slab model of the antipolar orthorhombic Pbca ZrO2 (011) surface (free-standing, 7 cation layers), indexed on a 10.1 × 5.3 × 5.1 Å cell, bare
functional: PBEsol on r²SCAN+rVV10 geometries
remark: not checked against measurements
surface energy (mean of both faces): 1.61 J/m²
energy relative to the bulk monoclinic (P21/c) phase: 571.3 meV per cation
energy of the crystal that it was cut from relative to the bulk monoclinic (P21/c) phase: 41.0 meV per cation
magnitude of the difference between its faces' vacuum levels: 0.00 eV

slab model of the orthorhombic Pca21 HfO2 (011) surface (free-standing, 8 cation layers), polar axis c, 1×2 cell, with 1 × (O²⁻ added on the positive face and O²⁻ taken off on the negative face) per 74 Å² cell
functional: LDA on r²SCAN+rVV10 geometries
remark: not checked against measurements
surface energy (mean of both faces): 1.84 J/m²
energy relative to the bulk monoclinic (P21/c) phase: 581.8 meV per cation
energy of the crystal that it was cut from relative to the bulk monoclinic (P21/c) phase: 48.6 meV per cation
vacuum level at the polarization's positive face minus that at its negative face: -0.22 eV

slab model of the orthorhombic Pca21 Hf0.5Zr0.5O2 (100) surface (free-standing, 12 cation layers), polar axis c, Hf and Zr in alternate planes, bare
functional: PBEsol on r²SCAN+rVV10 geometries
remark: not checked against measurements
surface energy (mean of both faces): 1.55 J/m²
energy relative to the bulk monoclinic (P21/c) phase: 260.9 meV per cation
energy of the crystal that it was cut from relative to the bulk monoclinic (P21/c) phase: 55.2 meV per cation
vacuum level at the polarization's positive face minus that at its negative face: -0.42 eV